{"compound": "BaLaGaS4", "space_group": "P21/m", "method": "r2SCAN+rVV10", "remark": "elastically unstable", "single-crystal elastic constant C11 [GPa]": 85.7, "single-crystal elastic constant C12 [GPa]": 23.9, "single-crystal elastic constant C13 [GPa]": 31.7, "single-crystal elastic constant C22 [GPa]": 77.4, "single-crystal elastic constant C23 [GPa]": 19.1, "single-crystal elastic constant C33 [GPa]": 98.9}
{"compound": "C3H10CdCl2O2S", "space_group": "Pna21", "method": "r2SCAN+rVV10 shifted to the HSE06 gap", "refractive index n_a at 589 nm": 1.68, "refractive index n along [010] at λ = 589 nm": 1.67, "n_c(589 nm)": 1.67}